Simulation summary

According to DFT (LDA), CuSe (P4/nmm) (remark: doubtful: it includes the strain energy of another functional's geometry) has a total-energy difference E − E_P63/mmc of 22.79 meV atom⁻¹.

At the SCAN level, 1T-chromium disulfide shows an average DOS within approximately ±0.2 eV of the Fermi level of 0.487 states/eV per atom, a mean Fermi speed of 4.131 10⁵ m/s, a DOS spin polarization near E_F of 65.18 % and a maximum atom-resolved spin moment of 2.639 Bohr magnetons.

According to DFT (r2SCAN), AgCuPdSn intermetallic (Pm) (-1.2% biaxial strain in the (100) plane) has an average volume per atom of 16.2 Å^3/atom.

According to PW91, cubic perovskite PbMoO3 has an average DOS within approximately ±0.2 eV of the Fermi level of 0.427 states/eV per atom.